Simulation summary

compound & system & functional & remark & ΔE_seg for the most stable segregation site, bulk Ir substitutional reference (negative = attractive) [eV] \\
\hline
Ru segregated at the Σ7 (321)[-111] symmetric tilt grain boundary in fcc Ir & one solute atom per 0.83 nm² & RPBE & the same calculation in r2SCAN missed its lab check & -0.03 \\